Simulation summary

1. silicon (Si), tellurium–gallium defect pair (Te_{Si}–Ga_{Si}), M_tot = 0 μ_B at q = +1, M_tot = 1 μ_B at q = 0: DD-r2SCAN (remark: depends on the cell's size; such values missed their lab check) emission width at 0 K (electron capture at charge +1) 0.05 eV, emission width at 0 K (hole capture at charge 0) 0.06 eV
2. β-silicon nitride [P63/m], titanium–carbon defect pair (Ti_{Si}–C_{Si}), M_tot = 0 μ_B at q = 0, M_tot = 1 μ_B at q = -1, metastable state at q = -1: HISS (remark: such values missed their lab check) emission width at 0 K (electron capture at charge 0) 0.63 eV, emission width at 0 K (hole capture at charge -1) 0.62 eV